Calculated properties

We ran SCAN on WMoB4 (space group P63mc) (remark: doubtful: it includes the strain energy of another functional's geometry) and found that its energy relative to the P-3m1 order with 14% unlike pairs is -0.569 meV/atom.